{"compound": "ZnGa2S4", "space_group": "I-42m", "method": "LDA", "remark": "doubtful: it includes the strain energy of another functional's geometry", "total-energy difference E − E_I-4 [meV atom⁻¹]": 5.66}